AuBi, (001)-oriented film, with a thickness of about 12 Å / SG4 / density of states within about 0.2 eV of the Fermi level 0.481 states/eV per atom